First-principles data

Y2Fe3Ni (R-3m) / r²SCAN / ρλ product along the least favorable axis: 17.9 ×10⁻¹⁶ Ω m² / spin polarization P of the electric current: 25 %